Within DFT-HSE06, ordered MgPbSe1.5Te0.5 in #1 is found to have a calculated widest DOS gap near the Fermi level EF of 1.566 eV and a calculated gap between the highest occupied and lowest unoccupied levels of 1.566 eV. Within r2SCAN50, the Se(O) defect (site 5 of 5) in monoclinic Y2O3 (1 in 18) is found to have a calculated widest DOS gap near the Fermi level EF of 7.941 eV and a calculated gap between the highest occupied and lowest unoccupied levels of 7.941 eV. In the lab, undoped Y2O3 (cubic, Ia-3) shows a band gap of 5.6 eV. The Tl(Ge) defect in GeSb2Te4 in #160 (1 in 4) was studied in v2-sregTM, where its calculated widest DOS gap near the Fermi level EF equals 0.218 eV and its calculated gap between the highest occupied and lowest unoccupied levels equals 0.000 eV. Within DFT-HSE06, the Bi(Sn) defect (site 1 of 2) in ordered Na0.5Li0.5SnBr3 in #146 (1 in 6) (remark: doubtful: the run may have ended in a false, metastable or unconverged electronic or spin state) is found to have a calculated widest DOS gap near the Fermi level EF of 2.013 eV and a calculated gap between the highest occupied and lowest unoccupied levels of 0.475 eV. ordered Rb0.8K0.2F in #71 was studied in DFT-PBEsol, where its calculated widest DOS gap near the Fermi level EF equals 5.689 eV and its calculated gap between the highest occupied and lowest unoccupied levels equals 5.689 eV. Within TASK, Sb substituting for S (3-fold site) in Ba2LaCu5S6 in C2/m (1 in 12) is found to have a calculated widest DOS gap near the Fermi level EF of 1.178 eV and a calculated gap between the highest occupied and lowest unoccupied levels of 0.000 eV. stannite Cu2CdSiTe4 was studied in revPBE0, where its calculated widest DOS gap near the Fermi level EF equals 2.089 eV and its calculated gap between the highest occupied and lowest unoccupied levels equals 2.089 eV. In2Ga4PAs5 in #8 was studied in M05-2X, where its calculated widest DOS gap near the Fermi level EF equals 3.277 eV and its calculated gap between the highest occupied and lowest unoccupied levels equals 3.277 eV.